Within r2SCAN+SOC, holes in AgGaGeSe4 (I-4) is found to have a Seebeck coefficient at 300 K (doping 1e+18 per cm³) of 631 μV/K, a Seebeck coefficient at 300 K (doping 1e+19 per cm³) of 441 μV/K, a Seebeck coefficient at 300 K (doping 1e+20 per cm³) of 286 μV/K and a Seebeck coefficient at 300 K (doping 1e+21 per cm³) of 138 μV/K.
Hole-type charge carriers in Li2CdSiO4 (Pmn2_1) was studied in HSE06+SOC, where its Seebeck coefficient at 300 K (doping 1e+18 per cm³) equals 724 μV/K, its Seebeck coefficient at 300 K (doping 1e+19 per cm³) equals 526 μV/K, its Seebeck coefficient at 300 K (doping 1e+20 per cm³) equals 330 μV/K and its Seebeck coefficient at 300 K (doping 1e+21 per cm³) equals 153 μV/K.
Electrons in Ba(BrO3)2 (C2/c) was studied in HSE06+SOC, where its Seebeck coefficient at 300 K (doping 1e+18 per cm³) equals -657 μV/K, its Seebeck coefficient at 300 K (doping 1e+19 per cm³) equals -458 μV/K, its Seebeck coefficient at 300 K (doping 1e+20 per cm³) equals -261 μV/K and its Seebeck coefficient at 300 K (doping 1e+21 per cm³) equals -77 μV/K.
Within r2SCAN+SOC, hole-type charge carriers in Rb2U3O8(TeO3)2 (P-1) is found to have a Seebeck coefficient at 300 K (doping 1e+18 per cm³) of 646 μV/K, a Seebeck coefficient at 300 K (doping 1e+19 per cm³) of 448 μV/K, a Seebeck coefficient at 300 K (doping 1e+20 per cm³) of 255 μV/K and a Seebeck coefficient at 300 K (doping 1e+21 per cm³) of 84 μV/K.
Hole-type charge carriers in Sr7H12Br2 (P-6) was studied in r2SCAN+SOC, where its Seebeck coefficient at 300 K (doping 1e+18 per cm³) equals 680 μV/K, its Seebeck coefficient at 300 K (doping 1e+19 per cm³) equals 482 μV/K, its Seebeck coefficient at 300 K (doping 1e+20 per cm³) equals 288 μV/K and its Seebeck coefficient at 300 K (doping 1e+21 per cm³) equals 110 μV/K.
Within HSE06+SOC, electrons in N2O4 (P-1) is found to have a Seebeck coefficient at 300 K (doping 1e+18 per cm³) of -680 μV/K, a Seebeck coefficient at 300 K (doping 1e+19 per cm³) of -482 μV/K, a Seebeck coefficient at 300 K (doping 1e+20 per cm³) of -285 μV/K and a Seebeck coefficient at 300 K (doping 1e+21 per cm³) of -106 μV/K.
Hole-type charge carriers in CaLa2O4 (Pnma) was studied in HSE06+SOC, where its Seebeck coefficient at 300 K (doping 1e+18 per cm³) equals 622 μV/K, its Seebeck coefficient at 300 K (doping 1e+19 per cm³) equals 425 μV/K, its Seebeck coefficient at 300 K (doping 1e+20 per cm³) equals 232 μV/K and its Seebeck coefficient at 300 K (doping 1e+21 per cm³) equals 69 μV/K.
Negative charge carriers (e⁻) in TaSbF10 (P-1) was studied in r2SCAN+SOC, where its Seebeck coefficient at 300 K (doping 1e+18 per cm³) equals -535 μV/K, its Seebeck coefficient at 300 K (doping 1e+19 per cm³) equals -338 μV/K, its Seebeck coefficient at 300 K (doping 1e+20 per cm³) equals -156 μV/K and its Seebeck coefficient at 300 K (doping 1e+21 per cm³) equals -31 μV/K.
Hole-type charge carriers in SZO (Imma) was studied in HSE06+SOC, where its Seebeck coefficient at 300 K (doping 1e+18 per cm³) equals 696 μV/K, its Seebeck coefficient at 300 K (doping 1e+19 per cm³) equals 498 μV/K, its Seebeck coefficient at 300 K (doping 1e+20 per cm³) equals 308 μV/K and its Seebeck coefficient at 300 K (doping 1e+21 per cm³) equals 155 μV/K.
Hole-type charge carriers in zinc polonide (F-43m) was studied in HSE06+SOC, where its Seebeck coefficient at 300 K (doping 1e+18 per cm³) equals -19 μV/K, its Seebeck coefficient at 300 K (doping 1e+19 per cm³) equals 175 μV/K and its Seebeck coefficient at 300 K (doping 1e+20 per cm³) equals 73 μV/K.
Negative charge carriers (e⁻) in Bi2P4O13 (C2/c) was studied in HSE06+SOC, where its Seebeck coefficient at 300 K (doping 1e+18 per cm³) equals -667 μV/K, its Seebeck coefficient at 300 K (doping 1e+19 per cm³) equals -468 μV/K, its Seebeck coefficient at 300 K (doping 1e+20 per cm³) equals -269 μV/K and its Seebeck coefficient at 300 K (doping 1e+21 per cm³) equals -69 μV/K.
Electrons in Li4SrN2 (I41/amd) was studied in HSE06+SOC, where its Seebeck coefficient at 300 K (doping 1e+18 per cm³) equals -340 μV/K, its Seebeck coefficient at 300 K (doping 1e+19 per cm³) equals -157 μV/K and its Seebeck coefficient at 300 K (doping 1e+20 per cm³) equals -44 μV/K.
Electrons in InS (R3m) was studied in r2SCAN+SOC, where its Seebeck coefficient at 300 K (doping 1e+18 per cm³) equals -277 μV/K, its Seebeck coefficient at 300 K (doping 1e+19 per cm³) equals -110 μV/K and its Seebeck coefficient at 300 K (doping 1e+20 per cm³) equals -30 μV/K.
Electrons in In(TeO3)F (P21/c) was studied in r2SCAN+SOC, where its Seebeck coefficient at 300 K (doping 1e+18 per cm³) equals -600 μV/K, its Seebeck coefficient at 300 K (doping 1e+19 per cm³) equals -402 μV/K, its Seebeck coefficient at 300 K (doping 1e+20 per cm³) equals -212 μV/K and its Seebeck coefficient at 300 K (doping 1e+21 per cm³) equals -60 μV/K.
Negative charge carriers (e⁻) in LiNbO3-type PbZnO3 (R3c) was studied in r2SCAN+SOC (remark: The undoped crystal's own electrons and holes change the coefficient by 10 μV/K or more up to 10¹⁸ per cm³ at 300 K, up to 10¹⁹ at 600 K and up to 10¹⁹ at 900 K, and the second set's often at heavier doping and lower temperature too. Those values hang on the gap, and on giving electrons and holes the same relaxation time. r2SCAN usually makes a gap too narrow. HSE06 gives these bands a gap of 1.19 eV), where its Seebeck coefficient at 300 K (doping 1e+18 per cm³) equals -264 μV/K, its Seebeck coefficient at 300 K (doping 1e+19 per cm³) equals -108 μV/K and its Seebeck coefficient at 300 K (doping 1e+20 per cm³) equals -29 μV/K.
Within r2SCAN+SOC, hole-type charge carriers in In4Sn3O12 (P1) (remark: The holes are so heavy that they may hop rather than move in bands, which the calculation assumes) is found to have a Seebeck coefficient at 300 K (doping 1e+18 per cm³) of 768 μV/K, a Seebeck coefficient at 300 K (doping 1e+19 per cm³) of 570 μV/K, a Seebeck coefficient at 300 K (doping 1e+20 per cm³) of 372 μV/K and a Seebeck coefficient at 300 K (doping 1e+21 per cm³) of 175 μV/K.
Within HSE06+SOC, hole-type charge carriers in orthorhombic calcium hafnate is found to have a Seebeck coefficient at 300 K (doping 1e+18 per cm³) of 584 μV/K, a Seebeck coefficient at 300 K (doping 1e+19 per cm³) of 389 μV/K, a Seebeck coefficient at 300 K (doping 1e+20 per cm³) of 214 μV/K and a Seebeck coefficient at 300 K (doping 1e+21 per cm³) of 93 μV/K.
Hole-type charge carriers in Ba3YB9O18 (P6_3/m) was studied in r2SCAN+SOC (remark: The holes are so heavy that they may hop rather than move in bands, which the calculation assumes), where its Seebeck coefficient at 300 K (doping 1e+18 per cm³) equals 715 μV/K, its Seebeck coefficient at 300 K (doping 1e+19 per cm³) equals 516 μV/K, its Seebeck coefficient at 300 K (doping 1e+20 per cm³) equals 318 μV/K and its Seebeck coefficient at 300 K (doping 1e+21 per cm³) equals 122 μV/K.
Within HSE06+SOC, hole-type charge carriers in SrZrTeO6 (P-31c) is found to have a Seebeck coefficient at 300 K (doping 1e+18 per cm³) of 725 μV/K, a Seebeck coefficient at 300 K (doping 1e+19 per cm³) of 526 μV/K, a Seebeck coefficient at 300 K (doping 1e+20 per cm³) of 330 μV/K and a Seebeck coefficient at 300 K (doping 1e+21 per cm³) of 148 μV/K.
Electrons in Ba2PrSbO6 (R-3) was studied in HSE06, where its Seebeck coefficient at 300 K (doping 1e+18 per cm³) equals -404 μV/K, its Seebeck coefficient at 300 K (doping 1e+19 per cm³) equals -225 μV/K, its Seebeck coefficient at 300 K (doping 1e+20 per cm³) equals -120 μV/K and its Seebeck coefficient at 300 K (doping 1e+21 per cm³) equals -36 μV/K.
Within r2SCAN+SOC, holes in BaMgS2 (Pmmn) is found to have a Seebeck coefficient at 300 K (doping 1e+18 per cm³) of 485 μV/K, a Seebeck coefficient at 300 K (doping 1e+19 per cm³) of 295 μV/K, a Seebeck coefficient at 300 K (doping 1e+20 per cm³) of 161 μV/K and a Seebeck coefficient at 300 K (doping 1e+21 per cm³) of 104 μV/K.
Hole-type charge carriers in Sr6P3N (R-3) was studied in r2SCAN+SOC (remark: The undoped crystal's own electrons and holes change the coefficient by 10 μV/K or more up to 10¹⁹ per cm³ at 900 K, and the second set's often at heavier doping and lower temperature too. Those values hang on the gap, and on giving electrons and holes the same relaxation time. r2SCAN usually makes a gap too narrow. HSE06 gives these bands a gap of 1.54 eV; The holes are so heavy that they may hop rather than move in bands, which the calculation assumes), where its Seebeck coefficient at 300 K (doping 1e+18 per cm³) equals 686 μV/K, its Seebeck coefficient at 300 K (doping 1e+19 per cm³) equals 488 μV/K, its Seebeck coefficient at 300 K (doping 1e+20 per cm³) equals 289 μV/K and its Seebeck coefficient at 300 K (doping 1e+21 per cm³) equals 80 μV/K.
Holes in PbV2O6 (C2/m) was studied in HSE06+SOC, where its Seebeck coefficient at 300 K (doping 1e+18 per cm³) equals 712 μV/K, its Seebeck coefficient at 300 K (doping 1e+19 per cm³) equals 514 μV/K, its Seebeck coefficient at 300 K (doping 1e+20 per cm³) equals 315 μV/K and its Seebeck coefficient at 300 K (doping 1e+21 per cm³) equals 117 μV/K.
Hole-type charge carriers in TeSeO (P2_1/m) was studied in HSE06+SOC, where its Seebeck coefficient at 300 K (doping 1e+18 per cm³) equals 500 μV/K, its Seebeck coefficient at 300 K (doping 1e+19 per cm³) equals 304 μV/K, its Seebeck coefficient at 300 K (doping 1e+20 per cm³) equals 133 μV/K and its Seebeck coefficient at 300 K (doping 1e+21 per cm³) equals 42 μV/K.